DFT results

Task: estimate the TASK on r2SCAN geometries result for P63mc 4H-SiC with 6.25% Mn occupancy of the Si sublattice (3.0×10²¹ cm⁻³) (neutral impurity under periodic boundary conditions, cubic-like (k) site surrounded by 4 C, site-symmetry group 3m, cell held at the undoped r2SCAN lattice, without spin-orbit coupling) (remark: not checked against measurements; another form is close in energy, and other methods may prefer it).
Answer: mean energy of the second-lowest minority-spin Mn d level in the conduction band (above the valence band edge) 5.25 eV, bottom of the second-lowest minority-spin Mn d level in the conduction band (above the valence band edge) 4.39 eV, top of the second-lowest minority-spin Mn d level in the conduction band (above the valence band edge) 6.15 eV, filling of the second-lowest minority-spin Mn d level in the conduction band 0.0 % and share on Mn of the second-lowest minority-spin Mn d level in the conduction band 39 %